Calculations on TaCr2N (Cmmm, #65) with DFT (PBEsol) yield a formation energy of -0.50 eV atom⁻¹.
Calculations on Rh2ZnAl (P4/mmm, #123) with DFT-LDA yield a formation energy of -0.81 eV atom⁻¹.
With DFT (PBEsol), we obtain for Ta10NiIr (P-1, #2) a formation energy of -0.16 eV atom⁻¹.
Calculations on KNa2Hg3SbP (R3m, #160) with r²SCAN+D4 (remark: doubtful: it includes the strain energy of another functional's geometry) yield a formation energy of -0.07 eV atom⁻¹.